Simulation summary

Y2Co2Ga [Immm] | r2SCAN meta-GGA | shortest Co–Co distance 2.38 Å | shortest Co–Ga bond length 2.51 Å | shortest Y–Co bond length 2.98 Å
Be1 F4 H5 Li1 N2 [Pna2<sub>1</sub>, orthorhombic] | r2SCAN meta-GGA | shortest N–H bond length 1.02 Å | shortest Be–F bond length 1.53 Å | shortest Li–F bond length 1.83 Å
CdCl2-type CdBr<sub>2</sub> | r2SCAN+rVV10 | shortest Cd–Br bond length 2.78 Å
CsV2I8 [P-1] | r2SCAN+U+rVV10 | shortest V–I bond length 2.55 Å | shortest Cs–I bond length 4.06 Å
Ca4 Zn1 [P-42<sub>1</sub>c, tetragonal] | r2SCAN meta-GGA | shortest Ca–Zn bond length 3.14 Å
As1 Ca1 Se3 [P1, triclinic] | r2SCAN+rVV10 | shortest As–Se bond length 2.35 Å | shortest Se–Se distance 2.59 Å | shortest Ca–Se bond length 2.83 Å
Ba2 Cu2 Eu3 Mn2 O12 [I4/mmm, tetragonal] | r2SCAN+U | shortest Mn–O bond length 1.82 Å | shortest Cu–O bond length 1.94 Å | shortest Eu–O bond length 2.31 Å | shortest Ba–O bond length 2.76 Å
F8 Li1 Zn3 [Cm, monoclinic] | r2SCAN meta-GGA | shortest Li–F bond length 1.81 Å | shortest Zn–F bond length 1.82 Å
Pt2 Ta1 V1 [P4/mmm, tetragonal] | r2SCAN meta-GGA | shortest Pt–Pt distance 2.75 Å | shortest Ta–V bond length 2.75 Å
Zr4In2BN [P-3m1] | r2SCAN meta-GGA | shortest Zr–N bond length 2.29 Å | shortest Zr–B bond length 2.35 Å | shortest Zr–In bond length 3.15 Å
Au1 Ga3 Ge2 Y3 [P-62m, hexagonal] | r2SCAN meta-GGA | shortest Au–Ga bond length 2.72 Å | shortest Ga–Ge bond length 2.74 Å | shortest Y–Au bond length 2.91 Å
Al2 Co1 Ir2 Ti2 V1 [P-4m2, tetragonal] | r2SCAN meta-GGA | shortest Co–Al bond length 2.60 Å | shortest Ir–Al bond length 2.60 Å | shortest Ti–Co bond length 2.62 Å | shortest Ti–Ir bond length 2.62 Å | shortest Ti–V bond length 2.65 Å